According to r2SCAN, silver solute at the Σ11[1-10](113) symmetrical tilt grain boundary in face-centered cubic rhodium (one solute atom per 0.84 nm²) (remark: not checked against measurements) has a segregation energy to the free surface, referenced to a substitutional solute in bulk Rh, most favourable site on either fracture surface (negative favours segregation) of -1.43 eV.